r²SCAN+rVV10 with HSE06 band edges predicts that a vertical PtS2/TiNBr heterostructure of monolayers (remark: this method failed a lab check: barrier for holes) has a valence-band edge of TiNBr above that of PtS2 of -0.0323 eV.
r²SCAN+rVV10 with HSE06 band edges gives a vertical WSeTe/MoS2 heterostructure of monolayers (remark: this method failed a lab check: barrier for holes) a valence-band edge of MoS2 above that of WSeTe of -1.50 eV.
r²SCAN+rVV10 with HSE06 band edges gives a vertical GaS/PtTeSe heterostructure of monolayers (remark: this method failed a lab check: barrier for holes) a valence-band edge of PtTeSe above that of GaS of 1.21 eV.
r²SCAN+rVV10 with HSE06 band edges gives a vertical MoxW1−xS2 (x = 0.5)/PtTe2 heterostructure of monolayers (remark: this method failed a lab check: barrier for holes) a valence-band edge of PtTe2 above that of Mo0.5W0.5S2 of 1.42 eV.